Calculated properties

At the RPBE level, Al segregated at the Σ5 (210)[001] symmetric tilt grain boundary in bcc Mo (Γ = 1/0.89 atoms/nm²) (remark: the same calculation in r2SCAN missed its lab check) shows a segregation energy from a substitutional site in bulk Mo (negative if bound) (most stable site) of -0.25 eV.
At the r²SCAN+rVV10 level, a tin adatom on cobalt (0001) (without surface reaction) (remark: this method missed its lab check) shows a binding energy against the free atom (positive if bound) of 4.23 eV.
According to ωB97X-D3(BJ), gaseous GeF2⁻ (doublet, anion of: difluorogermylene) has a Hirshfeld charge on the Ge atom of -0.26 e, a Hirshfeld charge on each F atom of -0.37 e, a Hirshfeld spin population on the Ge atom of 0.90 and a Hirshfeld spin population on each F atom of 0.05.
At the optB88-vdW//r²SCAN+rVV10 level, the reaction O-H* + MoCl5 → O-MoCl4* + HCl at a full inhibitor layer of 3-hexyne (bound by hexyne + H* → C6H11*; 2.7 per nm²) on Mo native oxide, modeled as a-MoO3 with 4.1 OH/nm² (1.46 nm² of surface per supercell) (remark: not checked against measurements; a higher saddle may lie on the way; from a constrained structure, not a true saddle; one patch of a glass that a learned potential made; the products lie above the transition state) shows a transition-state energy (relative to the separated reactants) of -0.21 eV and a shift of the transition-state energy by the inhibitor (inhibited less uninhibited surface, each at its best site) of 0.23 eV.